Simulation summary

When the (100) surface of Y5CS5 in C2/m (17.2 Å film) is calculated with r²SCAN, the density of states within about 0.2 eV of the Fermi level is 0.243 states/eV per atom.
We ran HISS on a (10-10)-oriented surface of Ni7Ti5 in P-3m1 (4.1 Å film) and found that its density of states within about 0.2 eV of the Fermi level is 0.543 states/eV per atom.
We ran HISS on Sc4PtCu2Al in R-3m and found that its density of states within about 0.2 eV of the Fermi level is 0.528 states/eV per atom.
We ran rVV10 on the (110) surface of Ti3TaIn2 in P4/mmm (9.3 Å film) and found that its density of states within about 0.2 eV of the Fermi level is 1.433 states/eV per atom.